According to PBE, TiO2 (P42/nmc) has a density of 4.333 g/cm³, a mean distance to the nearest neighbour of 1.895 Å, a lattice constant a of 3.394 Å, a lattice constant c of 5.314 Å and a mean distance from the Ti site to its 4 nearest neighbours of 1.895 Å. Experiment gives TiO2 (rutile, P42/mnm) a density of 4.3 g/cm³ (specific gravity).

According to PBEsol, Sc2GaAlO6 (P-6m2) has a volume of 10.6 Å³ per atom.